Q: What does r2SCAN give for a (100) slab of TiRhPtZn (I-4m2, No. 119) (4.0 Å slab)?
A: The specific surface energy is 2.16 J m⁻².

Q: What does r²SCAN+D3(BJ)-ATM give for Zn on the Al site (site 4 of 5) in TiCuAl5 (R3m, No. 160) (on 1 of 20 sublattice sites)?
A: The D(E) averaged from about 0.4 eV below to about 0.4 eV above EF is 0.544 states/eV per atom.

Q: What does r²SCAN+rVV10 give for Mn on the Fe site (site 2 of 4) in Fe7Co (P-6m2, No. 187) (Mn doping level: 3.57%) (remark: doubtful: the cells may be in different spin or electronic states, so their differences needn't come from the stated change)?
A: The D(E) averaged from about 0.4 eV below to about 0.4 eV above EF is 1.027 states/eV per atom.

Task: estimate the HSE06 result for a (110) slab of Be2SeTe (I-42d, No. 122) (11.4 Å slab).
Answer: EA 3.35 eV